First-principles data

Task: estimate the r²SCAN+rVV10 result for triclinic Ge5 H4 O12 [#2].
Answer: net spin moment 0.0 Bohr magnetons per atom

Q: What does DFT-r2SCAN give for monoclinic Sc2 Te3 [#12]?
A: The net spin moment is 0.0 Bohr magnetons per atom.

Task: estimate the r²SCAN+rVV10 result for monoclinic Ag12 Al1 Cd5 Mo1 Se12 Sn5 Te12 [#5] (remark: the magnetic order is undecided).
Answer: net spin moment 0.0 Bohr magnetons per atom

Task: estimate the DFT-r2SCAN result for trigonal Cu2 Li1 Nb1 S4 [#144].
Answer: net spin moment 0.0 Bohr magnetons per atom

Q: What does DFT-r2SCAN give for Zr2Ta2C3 [C2/m]?
A: The net spin moment is 0.0 Bohr magnetons per atom.

Task: estimate the DFT-r2SCAN result for monoclinic Hf6 N1 Te2 [#4] (remark: the magnetic order is undecided).
Answer: net spin moment 0.1 Bohr magnetons per atom

Q: What does r²SCAN+rVV10 give for triclinic S4 Ti1 Tl4 [#2]?
A: The net spin moment is 0.0 Bohr magnetons per atom.

Task: estimate the DFT-r2SCAN result for tetragonal Sn1 V2 W3 [#139].
Answer: net spin moment 0.0 Bohr magnetons per atom

Q: What does DFT-r2SCAN give for KGeTaO5 [P-1]?
A: The net spin moment is 0.0 Bohr magnetons per atom.

Q: What does r²SCAN+rVV10 give for triclinic Ag1 Cu1 Mg1 Se1 Si1 Te3 [#1]?
A: The net spin moment is 0.0 Bohr magnetons per atom.

Task: estimate the r²SCAN+rVV10 result for triclinic Gd1 Nb1 S32 Sc30 Te16 [#1] (remark: the magnetic order is undecided).
Answer: net spin moment 0.1 Bohr magnetons per atom

Q: What does vdW-DF3-opt2 give for orthorhombic As1 Ga1 [#62]?
A: The net spin moment is 0.0 Bohr magnetons per atom.

Task: estimate the r²SCAN+rVV10 result for triclinic Bi1 Na2 S2 [#2].
Answer: net spin moment 0.0 Bohr magnetons per atom

Q: What does DFT-r2SCAN give for triclinic Ag6 As6 Gd1 O24 Rb1 Sr4 [#2] (remark: the magnetic order is undecided)?
A: The net spin moment is 0.2 Bohr magnetons per atom.

Task: estimate the DFT-r2SCAN result for RaBe2As2 [I4/mmm].
Answer: net spin moment 0.0 Bohr magnetons per atom

Task: estimate the DFT-r2SCAN result for Ba3CaMg2Sn3 [P4/nmm].
Answer: net spin moment 0.0 Bohr magnetons per atom

Q: What does DFT-r2SCAN give for trigonal Ga1 Sc2 Zr1 [#164] (remark: the magnetic order is undecided)?
A: The net spin moment is 0.2 Bohr magnetons per atom.

Task: estimate the r²SCAN+rVV10 result for rhombohedral B1 P1 S3 [#148].
Answer: net spin moment 0.0 Bohr magnetons per atom

Task: estimate the DFT-r2SCAN result for rhombohedral Gd2 O10 Th2 U1 [#166].
Answer: net spin moment 0.0 Bohr magnetons per atom

Task: estimate the r²SCANh result for monoclinic Ga23 Ir1 O48 Sn6 [#8].
Answer: net spin moment 0.0 Bohr magnetons per atom

Task: estimate the vdW-DF3-opt2 result for rock salt PbSe [#225].
Answer: net spin moment 0.0 Bohr magnetons per atom

Task: estimate the DFT-r2SCAN result for monoclinic Cs1 Ge2 S8 Sc8 [#10].
Answer: net spin moment 0.0 Bohr magnetons per atom

Q: What does r²SCAN+rVV10 give for monoclinic F5 Rb1 Si1 [#5]?
A: The net spin moment is 0.0 Bohr magnetons per atom.

Q: What does DFT-r2SCAN give for trigonal In1 O6 Sb1 Ti1 [#149]?
A: The net spin moment is 0.0 Bohr magnetons per atom.